Computed values

amorphous In-Ga-O with In:Ga = 1:5, Ga atom (bonded to 4 O; 3.63 Å from the defect) at interstitial H (charge -1; as a hydroxyl; nearest metals Ga at 2.2 Å, Ga at 2.3 Å, In at 2.7 Å, Ga at 3.3 Å and Ga at 3.6 Å); HSE06 on r2SCAN geometries (remark: such values missed their lab check; a learned potential made the glass; the structure isn't a minimum in HSE06; it may ionize in a larger cell; metals trap two of the electrons, and in HSE06 such forms are almost never as stable as charge +1); quadrupole coupling C_Q of ⁷¹Ga -16.2 MHz
transition state of the gas-phase protolysis WH2Cp2 + HN(CH3)2 → WH(N(CH3)2)Cp2 + H2, singlet PES; ωB97X-D3(BJ); H-H distance (forming bond) 1.43 Å; H-H Mayer bond order (forming bond) 0.35
isolated C adatom on Fe(100); RPBE (remark: the same calculation in r2SCAN+rVV10 missed its lab check on barriers); hopping diffusion barrier in the easiest direction 1.222 eV
the gas-phase dissociation Mn(MeCp)(CO) → Mn(CO) + MeCp; CCSD(T)//ωB97X-D3(BJ) (remark: not checked against measurements; spin-contaminated; a ligand is only loosely held, with no true bond); bond dissociation energy at 0 K 2.93 eV
bare α-quartz SiO2(0001), dangling bonds closed as Si–O–Si bridges, etch step (*O)3SiF + HF(g) + HF(g) → (*O)2SiF2 + *OH + HF(g) (HF breaking the Si-O back bond, with a second HF as the proton's relay; once the site has reacted with 1 HF), 1.44 nm² surface cell; HSE06-D3(BJ)//r2SCAN+rVV10 (remark: not checked against measurements); co-adsorption energy of both molecules before reaction (negative if bound) -0.65 eV; reaction energy (from the separated reactants to the separated products) 0.27 eV; reaction energy (from the separated reactants to the separated products, at the best site found) -0.30 eV; reaction energy (from the separated reactants to the adsorbed products, before desorption) -0.03 eV
amorphous In-Zn-O with In:Zn = 1:2, In atom (bonded to 5 O; to 6 O without the defect; 2.81 Å from the defect) at interstitial H (charge +1; as a hydroxyl; nearest metals Zn at 2.5 Å, Zn at 2.5 Å, Zn at 2.7 Å, Zn at 2.7 Å and In at 2.8 Å); r²SCAN (remark: such values missed their lab check, which had only other elements; a learned potential made the glass; the sign means little, as η is near 1); quadrupole coupling C_Q of ¹¹⁵In 298 MHz; field-gradient asymmetry η 0.92
a free-standing (01-11) film of 6 cation layers cut from hexagonal (P-3m1) La2O3, indexed on a 3.9 × 3.9 × 6.1 Å cell, 2×1 cell, with 2 × (O added as a peroxide) on each face per 55 Å² cell; LDA on r2SCAN+rVV10 geometries (remark: not checked against measurements); surface energy (mean of both faces, relative to the crystal and free O2 at 0 K) 0.44 J/m²; energy relative to the bulk hexagonal (P-3m1) phase and free O2 at 0 K 125.4 meV per cation; energy change from the bare film (per O added as a peroxide, taking up O2, negative if favorable) -0.708 eV; magnitude of the difference between its faces' vacuum levels 0.00 eV
Zn_4 adsorbed on pristine rutile TiO2(110), most favorable stacked or standing-up configuration; r2SCAN+rVV10 (remark: depends on the slab's thickness); shortest Zn-Zn distance within the cluster 2.37 Å; shortest distance to a surface O atom 2.04 Å; net Bader charge on the cluster 1.48 e; net Hirshfeld spin moment on the cluster 0.0 μB; adhesion energy against the free cluster frozen in this shape (positive if bound) 3.63 eV
gas-phase ion-pair formation e⁻ + SbCl2(OtBu) → SbCl2⁻ + OtBu⁺ (rearranged) + e⁻; PBE0-D3(BJ)//ωB97X-D3(BJ) (remark: not checked against measurements; a ground state's spin is unsure); thermochemical threshold energy at 0 K 7.09 eV
reaction Mo((CH3)3CN)2(N(CH3)2)* → Mo((CH3)3CN)(N(CH3)2)* + (CH3)3CN* on Mo/Si-terminated tetragonal MoSi2(110); harmonic transition-state theory on RPBE//rev-vdW-DF2 (remark: the saddle has no imaginary mode on a rigid slab); log10 of the forward rate constant in s⁻¹ (200 °C) 1.0; log10 of the forward rate constant in s⁻¹ (300 °C) 3.0; log10 of the forward rate constant in s⁻¹ (400 °C) 4.5; log10 of the backward rate constant in s⁻¹ (300 °C, per site at unit coverages) -4.7
otherwise bare GaAs(110), reaction PHC(CH3)3* → PH* + H* + CH2C(CH3)2(g) (β-hydride elimination; the group's β H atom goes to a surface As atom that is three or more bonds from its site) at two bonded surface atoms (Ga-PHC(CH3)3 and As-H), 1.35 nm² surface cell; r2SCAN+rVV10; zero-point correction to the activation barrier -0.15 eV; zero-point correction to the reaction energy (to the separated products) -0.20 eV
hexagonal BN, boron vacancy (V_B), at the measured lattice, charge 0, spin 1/2, about C2v symmetry, nucleus: N with 2 B at 1.41 Å, 2.76 Å from the atom with the most spin; HSE (remark: may be spin-contaminated); principal ¹⁴N hyperfine value (smallest in size) -23.7 MHz; principal ¹⁴N hyperfine value (middle in size) -28.0 MHz; principal ¹⁴N hyperfine value (largest in size) -134 MHz; core-polarization part of the isotropic ¹⁴N hyperfine coupling 36.3 MHz
β-Si3N4, germanium at the silicon position paired with carbon at the silicon position (Ge_Si–C_Si), lowest-energy configuration for each charge state; DD-r2SCAN (remark: not checked against measurements); relaxation volume (charge 0) -7.1 Å³; slope of the formation energy with tensile biaxial strain in the (001) plane (charge 0) 184 meV/%; slope of the formation energy with tensile strain under uniaxial stress along [100] (charge 0, minimum over orientations) 38 meV/%; slope of the formation energy with tensile strain under uniaxial stress along [100] (charge 0, maximum over orientations) 65 meV/%
the gas-phase dissociative ionization e⁻ + Ti(NMe2)3(SMe) → Ti(NMe2)3⁺ + SMe + 2 e⁻; ωB97M-V//ωB97X-D3(BJ) (remark: not checked against measurements); thermochemical threshold energy at 0 K 8.99 eV
the reaction HCOOH* → COOH* + H* on Rh(211) precovered with 2.8 CH2CHCH2 per nm², 1.07 nm² cell; RPBE//rev-vdW-DF2 (remark: the layer rearranges into a higher form than its reference, and a lower one may exist; any barrier to entering the layer is left out); energy of the transition state relative to the gas-phase reactant 0.79 eV
gas-phase H2O activation by RhH(PF3)3 through oxidative addition to yield RhH2(OH)(PF3)3; transition-state theory with Eckart tunneling on PW6B95-D3(BJ)//ωB97X-D3(BJ) (remark: the same calculation in ωB97M-V missed its lab check on rates; may be far slower at low pressure); log10 of the rate constant in cm³ molecule⁻¹ s⁻¹ (100 °C, high-pressure limit) -33.6; log10 of the rate constant in cm³ molecule⁻¹ s⁻¹ (200 °C, high-pressure limit) -29.5; log10 of the rate constant in cm³ molecule⁻¹ s⁻¹ (300 °C, high-pressure limit) -26.7; log10 of the rate constant in cm³ molecule⁻¹ s⁻¹ (400 °C, high-pressure limit) -24.7